First-principles data

crystal; symmetry; system; method; remark; mean Fermi speed [10⁵ m/s]
SnTi₃; Pm3̄m, #221; biaxial ε_∥ = -1.2%, (110) plane; HSE; doubtful; 2.227